| crystal | symmetry | case | method | remark | average band velocity magnitude at EF [10⁵ m/s] |
|---|---|---|---|---|---|
| AuIn | Fm-3m | - | r2SCAN+rVV10 | doubtful | 14.14 |
| SnTiN2 | R-3m | at p = 15 GPa | r2SCAN | - | 2.701 |